First-principles data

## AlB2-type NbB2 (P6/mmm)
DFT-PBEsol results
softest optical mode frequency at q = 0 (negative if unstable): 436.1 1/cm

## AuBr, sheet
SevenNet-l3i5 (machine-learned potential) results
remark: doubtful: it relaxed to a cell whose proportions differ from the given one's by over 8%
softest optical mode frequency at q = 0 (negative if unstable): 29.57 1/cm

## InSc2N3 (I4/mmm)
SevenNet-0 (machine-learned potential) results
softest optical mode frequency at q = 0 (negative if unstable): 139.4 1/cm

## Al2B2N3Sb (Amm2)
MACE-MPA-0 (machine-learned potential) results
remark: doubtful: it relaxed to a cell whose proportions differ from the given one's by over 8%
softest optical mode frequency at q = 0 (negative if unstable): 79.31 1/cm

## HgMgO2 (P3m1)
SevenNet-l3i5 (machine-learned potential) results
softest optical mode frequency at q = 0 (negative if unstable): 65.12 1/cm

## GaInCu2O4 (P-3m1)
DFT-PBEsol results
softest optical mode frequency at q = 0 (negative if unstable): 43.30 1/cm

## TiSiO4 (Cmmm)
rigid-ion Morse (force field) results
softest optical mode frequency at q = 0 (negative if unstable): 39.08 1/cm

## PbAs2O6 (P-31m)
DFT-PBEsol results
softest optical mode frequency at q = 0 (negative if unstable): 84.75 1/cm

## GeSi2 (C2/m), +1.2% uniaxial strain along [100]
Tersoff (force field) results
softest optical mode frequency at q = 0 (negative if unstable): 152.7 1/cm

## Ag2ClBr (P4/nmm)
PBE+D3 results
softest optical mode frequency at q = 0 (negative if unstable): 12.44 1/cm

## HgCdSTe (P3m1), +1.6% (0001) biaxial strain, out-of-plane dimension fixed
PET-OMat-S+D3(BJ) (machine-learned potential) results
softest optical mode frequency at q = 0 (negative if unstable): 16.17 1/cm

## SnGeO4 (Cmmm)
CHGNet 0.3.0 (machine-learned potential) results
softest optical mode frequency at q = 0 (negative if unstable): 97.60 1/cm

## δ′-Al3Li (Pm-3m)
PET-MAD-S 1.6 (machine-learned potential) results
softest optical mode frequency at q = 0 (negative if unstable): 203.8 1/cm

## CuSrOS (Cmcm)
DFT-PBEsol results
softest optical mode frequency at q = 0 (negative if unstable): 50.37 1/cm

## SOD-MgO, -3% (001) biaxial strain, out-of-plane dimension fixed
DFT-PBE results
softest optical mode frequency at q = 0 (negative if unstable): 164.9 1/cm
ε∞ (isotropic average): 2.575
experiment: unstrained MgO (Fm-3m): electronic permittivity 3.01 (295 K, from oscillator fit to reflectance, infrared reflectance)

## Fe13Mn3 (P4/mmm)
MEAM (force field) results
softest optical mode frequency at q = 0 (negative if unstable): 103.0 1/cm